{"compound": "clean (111) surface of Cu2O", "system": "surface Cu atom (bonded to 2 O, and to C and Mo of the adsorbate; 0.8 Å below the adsorbate-free surface's top heavy atom) beside intact adsorbed Mo(CO)6, areal coverage of 0.81 per square nanometer", "method": "r2SCAN on r2SCAN+rVV10 geometries", "remark": "another termination may be more stable; the surface is metastable, as it has a lower form; partly dissociated, with a bond stretched by over 18%; includes a rearrangement of the slab; a bond of the surface opens", "ground-state Bader charge of Cu [e]": 0.51, "Bader atomic charge q(Cu) in the core-hole final state, hole charge counted [e]": 1.01}